formula & system & method & remark & relative electronic energy of the quintet state (septet = 0) [eV] \\
\hline
gaseous MoI⁻ & septet, anion of: molybdenum monoiodide & ωB97M-V//ωB97X-D3(BJ) & the quintet is spin-contaminated, so the true gap may differ much & 0.25 \\
gaseous ReBr & name: rhenium monobromide & PBE0-D3(BJ)//ωB97X-D3(BJ) & a ground state's spin is unsure & 0.29 \\